First-principles data

compound, space group, theory, result
Ni5V2O8F4, #2, r2SCAN+rVV10, ΔH_f -2.06 eV atom⁻¹
Cs2NaLaAs2, Ibam, r2SCAN, atomic volume 38.6 Å3/atom